Compound & Space group & System & Method & Work function φ [eV] \\
\hline
MgBC & P-6m2 & (11-20) surface, 10.0 Å film & PBEsol+D3(BJ) & 3.42 \\